| formula | symmetry | system | theory | remark | result |
|---|---|---|---|---|---|
| Ru₄SeS₇ | No. 146 | - | r2SCAN | - | net magnetization 0.00 μ_B/atom |
| Mg₂InGaI₆ | No. 11 | (103) slab | r2SCAN+rVV10 | - | γ_surf 0.19 J/m² |
| Sr5PtBi3 | P63/mcm | compare: mixture | PBEsol | - | volume calculated with the PBEsol functional 33.67 Å^3/atom; energy of formation ΔEf (GGA-PBEsol) -0.878 eV/atom; maximum local magnetic moment (PBEsol) 0.00 Bohr magnetons |
| Li2TiBr2Cl4 | P42/mnm | - | r2SCAN | - | average volume per atom 23.2 Å^3/atom |
| Ba₃Nb₂O₆N | No. 139 | - | r2SCAN | - | average volume per atom 15.2 Å^3/atom |
| Zr₉Au₄C₆ | No. 166 | - | r2SCAN | - | enthalpy of formation -0.86 eV/atom |
| LiZr3Ga2N | Fd-3m | - | r2SCAN | - | calculated energy gap 0.00 eV |
| Sc₁₀Pt₄Cu₃Ag₃Sn₆Sb₄ | No. 3 | - | r2SCAN | - | K0 99 GPa |
| Ba₂YO₃ | No. 107 | - | r2SCAN+rVV10 | - | calculated density 5.23 g cm⁻³; ΔE vs. competing phases 64 meV per atom; cohesive energy of the solid 5.90 eV/atom; total DOS at the Fermi energy 0.04 per eV per atom |
| ErCoSi | P4/nmm | - | r2SCAN | 4f levels left out | calculated energy gap 0.00 eV |
| kesterite AgCuZnSnSe₄ | - | - | r2SCAN+rVV10 | - | calculated density 5.74 g cm⁻³; ΔE vs. competing phases 21 meV per atom; cohesive energy of the solid 3.33 eV/atom |
| Hf₂Zr₂WC₅ | No. 194 | - | r2SCAN | - | calculated density 10.70 g cm⁻³; ΔE vs. competing phases 30 meV per atom; cohesive energy of the solid 7.85 eV/atom; total DOS at the Fermi energy 0.09 per eV per atom |
| Li₄CaGd₄Mg₃Si₄O₁₆F₈ | No. 1 | - | r2SCAN+U ΔSCF, scaled to measurement | - | estimated E_abs (Ce³⁺, lowest 4f→5d) 2.69 eV |
| Ta₃W | No. 71 | (001) slab | r2SCAN | - | γ_surf 2.89 J/m² |
| caesium metaborate (CsBO₂) | No. 167 | - | r2SCAN | - | net magnetization 0.00 μ_B/atom |
| MnNi₂Ga₃ | No. 164 | - | r2SCAN | - | calculated density 8.25 g cm⁻³; ΔE vs. competing phases 112 meV per atom; cohesive energy of the solid 3.78 eV/atom; total DOS at the Fermi energy 0.39 per eV per atom |